Simulation summary

Q: What does r2SCAN give for a neutral Ir vacancy (next to 10 Ir and 2 Zn) in Ir7Zn (Fm-3m) (32-atom cell, Zn-rich) (remark: doubtful)?
A: The ΔE$_{f}$ is 1.76 eV.

Q: What does r2SCAN give for the neutral point defect V$_{Se}$ (site 5 of 6) in Cd$_{5}$ZnSe$_{6}$ (P1, triclinic) (24-atom host supercell, chemical potentials taken from the elemental phases)?
A: The ΔE$_{f}$ is 2.90 eV.

Task: estimate the r2SCAN+SOC result for the neutral point defect V$_{K}$ (site 1 of 2) in K$_{3}$HfTa$_{2}$O$_{9}$ (P$\bar{3}$m1, trigonal) (45-atom host supercell, chemical potentials taken from the elemental phases) (remark: doubtful: it includes the strain energy of another functional's geometry).
Answer: ΔE$_{f}$ 5.18 eV

Task: estimate the r2SCAN result for the neutral point defect V$_{Nb}$ in Ta$_{4}$NbMo$_{3}$ (Pmmm, orthorhombic) (32-atom host supercell, chemical potentials taken from the elemental phases).
Answer: ΔE$_{f}$ 3.19 eV

Q: What does HSE06 give for a neutral Al-on-Ir antisite (next to 4 Al and 8 Ir) in Ir6InAl (P4/mmm) (32-atom cell, from the pure elements) (remark: doubtful: it includes the strain energy of another functional's geometry)?
A: The ΔE$_{f}$ is -1.63 eV.

Q: What does HSE06 give for the neutral point defect In$_{i}$ in Ca$_{2}$RhIn$_{3}$ (P6$_{3}$/mmc, hexagonal) (36-atom host supercell, chemical potentials taken from the elemental phases) (remark: doubtful: it includes the strain energy of another functional's geometry)?
A: The ΔE$_{f}$ is 1.62 eV.

Task: estimate the PET-MAD-S 1.6 (machine-learned potential) result for the neutral point defect C$_{Si}$ (site 2 of 6) in SnSi$_{6}$C (P3m1, trigonal) (32-atom host supercell, chemical potentials taken from the elemental phases).
Answer: ΔE$_{f}$ 1.24 eV

Q: What does PBEsol give for a neutral Pt-on-Al antisite in Pt6PdAl (P4/mmm) (32-atom cell, from the pure elements)?
A: The ΔE$_{f}$ is 2.75 eV.